DFT results

Mo3GaC2 (space group R-3m) / r2SCAN meta-GGA / formation energy: 0.02 eV atom⁻¹
CdTe (space group P-3m1), (0001) surface / r²SCAN+rVV10 / surface energy: 0.13 J/m2
ZrAsF (space group P1) / r²SCAN+rVV10 / formation energy: -2.32 eV atom⁻¹
Fe2Ga2VO8 (space group P2_1/m) / r²SCAN+U / formation energy: -2.03 eV atom⁻¹
KIrO4 (space group I4_1/amd) / r2SCAN meta-GGA / energy lowering from the most stable collinear to a spiral spin structure: 1.9 meV per magnetic atom / spin-spiral twist rate q: 276 ° per nm / real-space periodicity of the spiral magnetic order: 13 Å / deviation from collinearity of the nearest mutually rotated spins in the spin spiral: 56 deg
YCu5S4 (space group C2/c) / r²SCAN+rVV10 / atomic volume: 16.6 Å³ per atom
LiBiSe2 (space group P3m1) / HSE06 hybrid DFT / calculated minimum vertical gap between the valence and conduction bands: 2.03 eV
Li6O2(O2) (space group C2) / r2SCAN meta-GGA / calculated VBM–CBM gap: 4.07 eV